Calculated properties

formula, symmetry, functional, result
K2NiRh2O6, C2/m, r2SCAN+U, nearest-neighbour Rh–O distance 2.00 Å; nearest-neighbour Ni–O distance 2.05 Å; nearest-neighbour K–O distance 2.66 Å
hexagonal Sc4SiC2Sb, #187, r2SCAN, "Drude plasma energy ħΩ_p 4.78 eV; r.m.s. Fermi speed 7.16 ×10⁵ m/s; ρ0 × λ 18.1 ×10⁻¹⁶ Ω m²; plasma frequency along the direction where it is lowest 0.99 eV; ωp,max 5.81 eV; ρ × λ (best axis) 12.4 ×10⁻¹⁶ Ω m²"
orthorhombic Nb3Mn, #63, r2SCAN, "relative change in magnetic moment per unit volumetric strain, (dM/M)/(dV/V) 1.99; incompressibility K 137 GPa"
orthorhombic Ag3Au2Ga3, #63, r2SCAN, enthalpy of formation -0.1 eV per atom